First-principles data

According to PBEsol, NbGeO4 (space group I-4) has a V/N of 22.8 Å3/atom.
At the MACE-MPA-0 (machine-learned potential) level, Pt4CoRhCu8 (space group P2/m) shows a V/N of 13.4 Å3/atom.
According to PBEsol, Au7AgCuSn3 (space group Imm2) (+2.4% uniaxial strain along [010]) has a V/N of 18.0 Å3/atom.
At the WC level, BaCrS2 (space group P4/nmm) (spins parallel) shows an average DOS within approximately ±0.4 eV of the Fermi level of 0.216 states/eV per atom, a spin polarization near E_F of 69.22 % and a max. atomic spin moment m_s of 3.661 Bohr magnetons.
According to PET-MAD-S 1.6 (machine-learned potential), Pb5CdSe3Te3 (space group P3m1) ((11-20) biaxial strain, ε = -4.5%) has a V/N of 29.9 Å3/atom.
According to OFR2, LaPt4Ag (space group F-43m) has an average DOS within approximately ±0.2 eV of the Fermi level of 0.716 states/eV per atom.
At the PBEsol level, Cd5MgSe4Te2 (space group P3m1) (ε_[11-20] = +0.8%, uniaxial) shows a strain energy E_s of 0.202 meV/atom and a uniaxial stress σ (positive in tension) of 0.320 GPa.
According to PBEsol, TaCo (space group P4/nmm) (remark: doubtful: it relaxed to a cell whose proportions differ from the given one's by over 8%) has a total magnetic moment per atom of 0.07 μB/atom.
According to optB86b-vdW, TiTaCo5Pt (space group Pmm2) has an average DOS within approximately ±0.2 eV of the Fermi level of 0.929 states/eV per atom.
According to HSE06, NbAu2 (space group P6/mmm) (-3% biaxial strain in the (11-20) plane) has a theoretical band gap of 0.00 eV.
At the r²SCAN level, BaFeIrO6 (space group P312) (pressure: 1.5 GPa) (remark: doubtful) shows a bulk elastic modulus of 110 GPa.
At the MACE-MPA-0 (machine-learned potential) level, Hf6Bi2P (space group P-62m) shows a lowest zone-centre optic mode frequency (negative when imaginary) of 63.60 cm⁻¹.
According to PBEsol, YPo (space group Fm-3m) has an average DOS within approximately ±0.2 eV of the Fermi level of 0.644 states/eV per atom and an avg. Fermi velocity v_F of 7.137 10⁵ m/s.
According to LDA, Cr2FeGaN (space group P4/mmm) ((001) biaxial strain, ε = +1.2%) has a theoretical band gap of 0.00 eV.
At the r²SCAN level, zirconium germanate (space group I41/amd) shows an electron effective mass of 0.66 m0.
According to RPA@r²SCAN, TaNiGa (space group Cmcm) has an enthalpy of formation of -0.30 eV per atom.
At the PBEsol level, Nb4ZnAlC2 (space group P-6m2) shows a V/N of 14.3 Å3/atom.
At the optB88-vdW level, Ta4CoP (space group P4/mcc) shows an enthalpy of formation of -0.44 eV per atom.
According to PBEsol, Co2Ag (space group I4/mcm) (constrained to the Co2Cu lattice) has an average nearest-neighbor distance ⟨d_NN⟩ of 2.109 Å and a ⟨d⟩ from the Ag site to its 10 NNs of 2.392 Å.
According to DD-r²SCANH, CaPdO3 (space group P63/mmc) (at 4 GPa) has a theoretical band gap of 3.26 eV.
According to HSE06, ScMnSe3 (space group Pnma) has a max. atomic spin moment m_s of 4.137 Bohr magnetons.
At the HSE06 level, Au4SnSb (space group P4mm) (remark: without LO-TO splitting) shows a maximum zone-center phonon frequency (no LO-TO splitting) of 156 cm⁻¹.
At the HISS level, Cu4Rh2NiAl7 (space group C2/m) shows an average DOS within approximately ±0.4 eV of the Fermi level of 0.201 states/eV per atom.
According to PET-OMAD-S (machine-learned potential), HfZr7 (space group Immm) (-1.2% biaxial strain in the (100) plane) has a V/N of 21.8 Å3/atom.